Simulation summary

According to SevenNet-l3i5 (machine-learned potential), rhombohedral Lu2NO [No. 166] has a shear modulus (Hill average) of 94.34 GPa, a Young's modulus (Hill average) of 241.3 GPa, an elastic constant C11 of 319.2 GPa, an elastic constant C12 of 125.7 GPa, an elastic constant C13 of 116.9 GPa and an elastic constant C33 of 284.4 GPa.
According to MACE-MPA-0 (machine-learned potential), Li2CaZrAs4 [P4mm] (-0.75% biaxial strain in the (110) plane) has an energy relative to the unstrained cell of 0.850 meV/atom and a mean in-plane stress, positive in tension of -0.964 GPa.
At the DFT-HSE06 level, RuSe4 [C2/m] (+1.5% biaxial strain in the (001) plane) shows a theoretical band gap of 0.0 eV.
According to r²SCAN+rVV10, tetragonal MnAu5Ag2 [No. 139] has a density of states within about 0.2 eV of the Fermi level of 0.285 states/eV per atom, a spin polarisation near the Fermi level of -6.38 %, a largest spin moment on one atom of 4.418 μB and an orbital moment of the most magnetic element of -0.005 μB.